We ran PET-OMat-S (machine-learned potential) on TaNb3P4 in Cmmm (remark: without LO-TO splitting) and found that its top optical phonon is 384 cm-1. When orthorhombic Fe1 Mn1 Ni1 Pt1 in Pmmm (under biaxial strain of +1% in the (001) plane) is calculated with PBE, the density of states within about 0.4 eV of the Fermi level is 0.797 states/eV per atom and the largest spin moment on one atom is 3.552 μB. When orthorhombic ordered Hf₀.₂₅Zr₀.₇₅O₂ in C222 is calculated with mBJ, the calculated band gap is 5.06 eV. When hexagonal Hf1 Re2 Si2 Zr1 in P6̄2m is calculated with SevenNet-l3i5 (machine-learned potential), the volume is 16.1 Å³/atom. When delafossite AuAlO₂ in R3̄m (initial space group C2/m) is calculated with r²SCAN (remark: doubtful: it includes the strain energy of another functional's geometry), the energy relative to the R-3m structure is -0.02 meV/atom. When GaAlO3 in P21 (-0.75% uniaxial strain along [100]) is calculated with GLLB-SC, the mean electron mass is 0.47 m_e. When SnPbSi6 in R3m is calculated with r²SCAN, the shear modulus (Hill average) is 47.15 GPa, the Young's modulus (Hill average) is 116.5 GPa, the elastic constant C11 is 144.4 GPa, the elastic constant C12 is 44.99 GPa, the elastic constant C13 is 35.02 GPa and the elastic constant C33 is 143.6 GPa. We ran MACE-MPA-0+D3(BJ) (machine-learned potential) on trigonal Cs3Sb2Br9 in P-3m1 (+2% uniaxial strain along [1-100], other dimensions held) and found that its energy relative to the unstrained cell is 0.918 meV/atom and its uniaxial stress, positive in tension is 0.393 GPa.